Simulation summary

Crystal	Symmetry	Theory	Average DOS within approximately ±0.4 eV of the Fermi level [states/eV per atom]	Spin polarization near E_F [%]	Largest single-site spin moment (m_max) [μB]
HfMn3Zn8	#156	SCAN+rVV10	0.502	-49.03	3.974